Simulation summary

Mg3GaN [Pm-3m] was studied in DFT-PBEsol, where its intrinsic resistivity at 300 K equals 14.7 μΩ cm.
Mg4Zr3N7 [R3] was studied in DFT (r2SCAN), where its intrinsic resistivity at 300 K equals 63.7 μΩ cm.
AgCu4Dy [F-43m] was studied in DFT (r2SCAN), where its intrinsic resistivity at 300 K equals 30.4 μΩ cm.
Within DFT (r2SCAN), Li$_{4}$B$_{3}$C$_{5}$ [Cmm2] is found to have an intrinsic resistivity at 300 K of 8.2 μΩ cm.
Within DFT (r2SCAN), HfTiB4 [P6/mmm] is found to have an intrinsic resistivity at 300 K of 6.5 μΩ cm.
Within DFT (r2SCAN), NaSrCu2Sb2 [P-3m1] is found to have an intrinsic resistivity at 300 K of 14.9 μΩ cm.
La2CoIrB2 [P21] was studied in DFT (r2SCAN), where its intrinsic resistivity at 300 K equals 101.3 μΩ cm.
AgZn$_{7}$Al$_{4}$ [P$\bar{3}$m1] was studied in DFT (r2SCAN), where its intrinsic resistivity at 300 K equals 8.0 μΩ cm.